{"compound": "monoclinic ZrO2", "space_group": "P21/c", "system": "Hf on Zr's site next to La on Zr's site, charge 0, spin 1/2, about C1 symmetry, nucleus: La with 7 O at 2.25 to 2.45 Å, part of the defect, 2.38 Å from the atom with the most spin", "method": "HSE06 hybrid DFT", "remark": "a lower, rearranged state exists; the isotropic part lacks core polarization", "isotropic HFCC for lanthanum-139 [MHz]": 116, "anisotropic ¹³⁹La hyperfine coupling constant b (A∥ = a + 2b) [MHz]": 36.2}